DFT results

Zn2SiO4 phase II, (1 1 0) surface by band alignment (HSE06, as a correction to r2SCAN+rVV10) (remark: about 1.3 eV more on a face of like energy) -> lowest carrier injection barrier from CdTe calculated with the HSE06 hybrid functional -0.10 eV, ΔE_c relative to CdTe (HSE06, most stable surface) -0.10 eV
TiBiNaO4 (space group Pca21), (0 1 0) surface by band alignment (HSE06, as a correction to r2SCAN+rVV10) -> lowest carrier injection barrier from CdTe calculated with the HSE06 hybrid functional -0.20 eV, HSE06 valence band offset (hole barrier) from CdTe at the most stable surface -0.20 eV, ΔE_c relative to CdTe (HSE06, most stable surface) 2.49 eV